First-principles data

- I-42d CdSiAs2(110) on I-42d MgGeAs2(110): HSE06 hybrid DFT (remark: not checked against measurements) valence band lineup (CdSiAs<sub>2</sub> measured from MgGeAs<sub>2</sub>) 0.10 eV, conduction band lineup (CdSiAs<sub>2</sub> measured from MgGeAs<sub>2</sub>) 0.04 eV
- ferroelectric orthorhombic HfO<sub>2</sub> (110)/Cs<sub>2</sub>P<sub>3</sub> (100) stack: r2SCAN+rVV10 with HSE06 band edges valence band lineup (HfO<sub>2</sub> measured from Cs<sub>2</sub>P<sub>3</sub>) -3.26 eV, conduction band lineup (HfO<sub>2</sub> measured from Cs<sub>2</sub>P<sub>3</sub>) 1.39 eV